DFT results

formula	space group	system	theory	QP energy gap E_g from HSE06-based G0W0 [eV]	spin-conserving E_g^dir (G0W0/HSE06) [eV]	CBM spin splitting ΔE_CBM (G₀W₀/HSE06) [eV]	exchange splitting of the valence band maximum from G0W0 on top of HSE06 [eV]	experimental value
V4O7	P-1	start: HSE06	G0W0 from HSE06	1.02	1.06	0.51	3.13	band gap 0.15 eV
inverse spinel FeGa₂O₄	#74	start: HSE06	G0W0 from HSE06	1.73	1.73	0.00	0.00	-